## monoclinic ordered PdSn₀.₂₅Ge₀.₇₅ [Pm, #6]
r2SCAN meta-GGA results
ΔEf: -0.42 eV per atom

## Ni6PdPt3 [P21/m]
r2SCAN meta-GGA results
ΔEf: -0.05 eV per atom

## MgTaN2 [P4/mmm]
r2SCAN meta-GGA results
color coordinate L*: 80
a* value: -2
CIELAB yellow-blue coordinate b*: 60
C* (CIELAB color): 61

## Pt4Ga3Al [R3]
r2SCAN meta-GGA results
average volume per atom: 14.8 Å³/atom

## tetragonal Sc₄HfRu [P4/mmm, #123]
r2SCAN meta-GGA results
N(EF): 0.91 per eV per atom

## monoclinic BaTmF₅ [C2/c, #15]
r2SCAN meta-GGA results
ΔEf: -4.43 eV per atom

## monoclinic C₃H₅ClN₄O₄ [P2₁/c, #14]
r2SCAN+rVV10 results
electron effective mass along a direction 7° from [101̄]: 8.2 m0
b-axis electron effective mass: 14 m0
electron effective mass along a direction 9° from [101]: 18 m0

## hexagonal Zr₅Ge₃P [P6₃/mcm, #193]
r2SCAN meta-GGA results
electric field gradient (EFG) Vzz at germanium nuclei: 7.58 ×10²¹ V/m²
quadrupole asymmetry parameter for germanium: 0.79
magnitude of the Ge quadrupole coupling constant: 35.9 MHz
maximum germanium nuclear quadrupole resonance (NQR) frequency: 5.67 MHz
electric field gradient (EFG) Vzz at phosphorus nuclei: 3.71 ×10²¹ V/m²
quadrupole asymmetry parameter for phosphorus: 0.00

## MgAg2Au6 [C2/m]
r2SCAN meta-GGA results
volume-normalised absorption cross-section of a small spherical particle in water over 400–700 nm: 31 μm²/μm³
volume-normalised absorption cross-section of a small spherical particle in water over 700–1350 nm: 1.5 μm²/μm³

## monoclinic Cs₃PrY₂Se₆ [C2/m, #12]
HSE06 hybrid DFT results
remark: 4f levels left out
calculated energy band gap: 2.61 eV

## monoclinic Cs₂LaUS₄ [P2/m, #10]
HSE06 hybrid DFT results
calculated smallest valence-to-conduction band separation at the same k-point: 0.70 eV

## Y2Ni3GaSi4 [P-4m2]
r2SCAN meta-GGA results
Re εr at 633 nm wavelength: 6.7
dielectric loss factor ε″ at 633 nm wavelength: 16

## Au13Al5 [C2/m]
r2SCAN meta-GGA results
average volume per atom: 16.9 Å³/atom

## hexagonal CuTaS₂ [P6₃/mmc, #194]
r2SCAN meta-GGA results
orbital-resolved DOS at EF for Cu 3d (eV⁻¹ per Cu atom): 0.004
orbital-resolved DOS at EF for Ta 5d (eV⁻¹ per Ta atom): 0.091
orbital-resolved DOS at EF for S 3p (eV⁻¹ per S atom): 0.009

## monoclinic ordered Ba₀.₂Ca₀.₈Te [C2/m, #12]
r2SCAN+rVV10 results
elastic tensor component C11: 64.6 GPa
elastic tensor component C12: 30.1 GPa
elastic tensor component C13: 23.0 GPa
elastic tensor component C22: 69.4 GPa
elastic tensor component C23: 17.3 GPa
elastic tensor component C33: 75.9 GPa

## La6N4Te [Cmcm]
r2SCAN meta-GGA results
5s orbital population per Te atom (occupied states): 1.6
occupied Te 5s band center relative to the Fermi level: -12.21 eV
5p orbital population per Te atom (occupied states): 4.3
occupied Te 5p band center relative to the Fermi level: -4.07 eV

## hexagonal Hf₆NiAs₂ [P6̄2m, #189]
r2SCAN meta-GGA results
ε2 at 0.5 eV excluding the intraband (Drude) term: 40
ε2 at 0.75 eV excluding the intraband (Drude) term: 29
ε2 at 1 eV excluding the intraband (Drude) term: 26
ε2 at 1.25 eV excluding the intraband (Drude) term: 25
ε2 at 1.5 eV excluding the intraband (Drude) term: 28
ε2 at 2 eV excluding the intraband (Drude) term: 22

## monoclinic Zn₄Ga₄Sn [C2/m, #12]
r2SCAN meta-GGA results
color coordinate L*: 93
a* value: 0.00
CIELAB yellow-blue coordinate b*: -1
C* (CIELAB color): 1

## Rb2KHg2Cl7 [I4/mmm]
r2SCAN+rVV10 results
convex hull distance ΔE_hull: 47 meV per atom
atomisation energy per atom: 2.67 eV per atom
ρ_calc: 3.95 g cm⁻³
formation energy E_f calculated with spin–orbit coupling (SOC): -1.558 eV per atom

## rhombohedral Pd₃AuSn₆ [R3̄m, #166]
r2SCAN meta-GGA results
G: 26.6 GPa
Young's modulus (Y): 72.9 GPa
Poisson's ratio (μ): 0.37
ρ_calc: 9.19 g cm⁻³
modulus of hydrostatic compression: 92.1 GPa
universal anisotropy index A^U: 0.26

## orthorhombic Sc₆CuZn₅ [Cmmm, #65]
r2SCAN meta-GGA results
average interband ε₂ between 800 and 2500 nm: 9.3

## orthorhombic Na₂PtBr₅ [Cmcm, #63]
r2SCAN+rVV10 results
orbital-resolved DOS at EF for Pt 5d (eV⁻¹ per Pt atom): 0.21
orbital-resolved DOS at EF for Br 4p (eV⁻¹ per Br atom): 0.051

## orthorhombic Ba₅PtSb₂ [Pnma, #62]
r2SCAN+rVV10 results
magnetic moment: 0.03 μ_B/atom

## TaW3B4 [Pmm2]
r2SCAN meta-GGA results
electric field gradient (EFG) Vzz at tantalum nuclei: -2.20 ×10²¹ V/m²
quadrupole asymmetry parameter for tantalum: 0.55
magnitude of the Ta quadrupole coupling constant: 168 MHz
maximum tantalum nuclear quadrupole resonance (NQR) frequency: 34.9 MHz